r²SCAN gives the Y-Cu-Zn compound YCuZn3 [Cmcm] a mean Bader basin volume (Y) of 16.2 Å³, a mean Bader basin volume (Cu) of 17.9 Å³ and a mean Bader basin volume (Zn) of 17.2 Å³.
r²SCAN predicts that the Ta-Fe-Ga compound Ta2FeGa3 [P63/mmc] has a mean Bader basin volume (Ta) of 16.4 Å³, a mean Bader basin volume (Fe) of 12.9 Å³ and a mean Bader basin volume (Ga) of 14.0 Å³.
r²SCAN predicts that the La-Pt-Ga compound La3Pt4Ga4 [Immm] has a mean Bader basin volume (La) of 20.5 Å³, a mean Bader basin volume (Pt) of 25.6 Å³ and a mean Bader basin volume (Ga) of 15.3 Å³.
r²SCAN gives lanthanum magnesium nitride (La6Mg2N) [Fm-3m] a mean Bader basin volume (La) of 33.4 Å³, a mean Bader basin volume (Mg) of 34.0 Å³ and a mean Bader basin volume (N) of 13.7 Å³.
r²SCAN predicts that hafnium zirconium oxide (HfZrO) [P21/c] has a mean Bader basin volume (Hf) of 18.7 Å³, a mean Bader basin volume (Zr) of 17.7 Å³ and a mean Bader basin volume (O) of 10.3 Å³.
r²SCAN+rVV10 gives potassium barium neptunium sulfide (KBa3NpS6) [R-3c] a mean Bader basin volume (K) of 20.6 Å³, a mean Bader basin volume (Ba) of 27.4 Å³, a mean Bader basin volume (Np) of 17.7 Å³ and a mean Bader basin volume (S) of 32.7 Å³.
r²SCAN gives the Ca-Pd-Au compound Ca3Pd7Au2 [R-3m] a mean Bader basin volume (Ca) of 13.7 Å³, a mean Bader basin volume (Pd) of 20.3 Å³ and a mean Bader basin volume (Au) of 21.3 Å³.
r²SCAN predicts that yttrium magnesium silicide (YMgSi) [P-62m] has a mean Bader basin volume (Y) of 17.8 Å³, a mean Bader basin volume (Mg) of 7.2 Å³ and a mean Bader basin volume (Si) of 39.8 Å³.